DFT results

## melt-quenched amorphous Si–Zr–Mg–O–N (25.6 at.% Si, 7.4 at.% Zr, 5.8 at.% Mg, 39.8 at.% O and 21.4 at.% N)
r²SCAN+rVV10 results
remark: a learned potential made the glass; this method failed its lab check; its conductivities tend to be low
harmonic (Allen-Feldman) thermal conductivity at 100 K: 0.441 W/(m·K)
harmonic (Allen-Feldman) thermal conductivity at 150 K: 0.640 W/(m·K)
harmonic (Allen-Feldman) thermal conductivity at 200 K: 0.783 W/(m·K)
harmonic (Allen-Feldman) thermal conductivity at 250 K: 0.888 W/(m·K)
harmonic (Allen-Feldman) thermal conductivity at 400 K: 1.07 W/(m·K)
harmonic (Allen-Feldman) thermal conductivity at 500 K: 1.14 W/(m·K)

## melt-quenched amorphous Si–Zr–La–P–O (17.7 at.% Si, 7 at.% Zr, 4.7 at.% La, 4 at.% P and 66.6 at.% O)
r²SCAN+rVV10 results
remark: a learned potential made the glass; this method failed its lab check; its conductivities tend to be low
harmonic (Allen-Feldman) thermal conductivity at 600 K: 0.780 W/(m·K)

## amorphous Si58Al30Zr12 oxynitride with 35% N
r²SCAN+rVV10 results
remark: a learned potential made the glass; this method failed its lab check; its conductivities tend to be low
harmonic (Allen-Feldman) thermal conductivity at 600 K: 1.34 W/(m·K)

## melt-quenched amorphous In–Sn–O (18.6 at.% In, 17.9 at.% Sn and 63.6 at.% O)
r²SCAN+rVV10 results
remark: a learned potential made the glass; this method failed its lab check; its conductivities tend to be low
harmonic (Allen-Feldman) thermal conductivity at 600 K: 0.917 W/(m·K)